r2SCAN+D4 run on orthorhombic SrZn2O3 (Immm) finished: electron effective mass m* = 0.30 m_0
r2SCAN meta-GGA run on trigonal CsNa2ScP2O8 (P-3m1) finished: electron effective mass m* = 1.15 m_0
DFT (PBEsol) run on FrInS2 (C2/c) finished: electron effective mass m* = 0.28 m_0
HLE17 run on Sr6GeO8 (Fm-3m) finished: electron effective mass m* = 0.48 m_0
HSE06 hybrid DFT run on triclinic ordered Mo0.75W0.25O3 (P1) finished: electron effective mass m* = 0.59 m_0
BLYP run on Ca2C4N4Se3S (P1) (remark: doubtful) finished: electron effective mass m* = 1.51 m_0
PBEsol+D3(BJ) run on trigonal CsBaGaCl6 (P312) finished: electron effective mass m* = 0.76 m_0
DFT (PBEsol) run on rhombohedral Sc2InAl2N5 (R3m) finished: electron effective mass m* = 0.46 m_0
mTASK run on monoclinic AsB3O6 (C2) finished: electron effective mass m* = 1.40 m_0
MS1 run on Ag2GeCdCl6 (R3) finished: electron effective mass m* = 0.81 m_0
DFT-LDA run on trigonal CsGeSbBr6 (P312) finished: electron effective mass m* = 0.63 m_0
HSE06 hybrid DFT run on orthorhombic SrLi2SiTe4 (I222) finished: electron effective mass m* = 0.32 m_0
r2SCAN+D3(BJ) run on YClBr2 (C2/m) (remark: doubtful) finished: electron effective mass m* = 1.35 m_0
HSE06 hybrid DFT run on trigonal LaTiBiO6 (P312) finished: electron effective mass m* = 0.63 m_0
TASK run on rhombohedral Y2LuAlO6 (R-3) finished: electron effective mass m* = 0.75 m_0
DFT (PBEsol) run on InCdBiBr6 (P312) finished: electron effective mass m* = 0.90 m_0
r2SCAN meta-GGA run on orthorhombic InAl2B2N5 (Imm2) (remark: doubtful) finished: electron effective mass m* = 0.46 m_0
r2SCAN meta-GGA run on Sr2ZnCdO2Te2 (Cm) finished: electron effective mass m* = 0.22 m_0
mTASK run on Rb2P2SO5 (Imm2) finished: electron effective mass m* = 1.93 m_0
HSE06+D3(BJ) run on AuAsSe4 (P-1) (remark: doubtful) finished: electron effective mass m* = 0.42 m_0
DFT (PBEsol) run on cubic KLiSeO4 (F-43m) finished: electron effective mass m* = 0.68 m_0
GLLB-SC run on B5P2AsSb2 (C2) (remark: doubtful) finished: electron effective mass m* = 0.30 m_0
DFT (PBEsol) run on tetragonal BSi2P (I-42d) (remark: doubtful: the gap is so narrow that the bands may be inverted) finished: electron effective mass m* = 0.29 m_0
r2SCAN+D3(BJ) run on triclinic BiP3O4F4 (P1) finished: electron effective mass m* = 0.77 m_0
r2SCAN meta-GGA run on LiNbRhTl (F-43m) finished: electron effective mass m* = 0.36 m_0
AM05 run on hexagonal PbCdSSe (P63mc) finished: electron effective mass m* = 0.24 m_0
r2SCAN meta-GGA run on tetragonal ordered Cd0.8Mg0.2S (I-4m2) finished: electron effective mass m* = 0.19 m_0
r2SCAN+D4 run on triclinic Na2TlBiI4Br2 (P1) (remark: doubtful) finished: electron effective mass m* = 0.87 m_0
TASK run on K2Ca2AsP (P-4m2) (remark: doubtful) finished: electron effective mass m* = 0.83 m_0
BLYP run on RbLi2VO4 (I-42m) finished: electron effective mass m* = 3.73 m_0
HSE06 hybrid DFT run on NaAuF2 (P63/mmc) finished: electron effective mass m* = 0.69 m_0
r2SCAN meta-GGA run on rhombohedral HgAl4Sb4S (R3m) finished: electron effective mass m* = 0.13 m_0